Computed values

Calculations on chalcopyrite CuGaTe2 [I-42d] with r²SCAN+D3 yield a unit-cell edge length a of 5.995 Å and a unit cell dimension c of 11.945 Å. As measured, it has a = 6.013, c = 11.93 Å (chalcopyrite, 298 K).